r²SCAN predicts that In2AlF6 (C2/m) has a unit-cell parameter a of 7.872 Å, a b of 7.199 Å, a c-axis lattice parameter of 4.762 Å and a lattice angle β of the conventional cell of 112.9 °. HSE06+D3(BJ) predicts that an isolated sheet of MgSn7O8 (magnesium tin oxide) (Amm2) (1 ML) (remark: doubtful) has a valence band maximum below the vacuum level of 5.63 eV. DFT-LDA gives an isolated sheet of PbAt2 (P63mc) (1 ML) a CBM depth below vacuum of 4.23 eV. r²SCAN+D3(BJ) gives a neutral Hf vacancy (14-fold site) in Hf6IrSb2 (P31m) (27-atom cell, from the pure elements) an energy of formation of 2.96 eV.